First-principles data

tin telluride SnTe3 (P4/nmm), (100) surface plane, d_slab = 11.0 Å by HSE06 (remark: doubtful) -> density of states within about 0.2 eV of the Fermi energy 0.265 states/eV per atom